Computed values

The reaction Zr* + F* + C2H6(g) → Zr(C2H5)* + HF(g) at a top Zr atom (originally bonded to 6 F; already out on the surface, 6.4 Å from its lattice site) on fluorinated monoclinic ZrO2(-111), with 18.0 F per nm² (in a rebuilt form of the surface, 1.33 nm² cell) was studied in ωB97M-V//r²SCAN+rVV10 (remark: not checked against measurements; includes a rearrangement of the surface; the surface has many rebuilt forms, and lower ones may exist; the surface is metastable, as it has a lower form), where its ΔE$_{uptake}$ of the ligand equals 2.26 eV.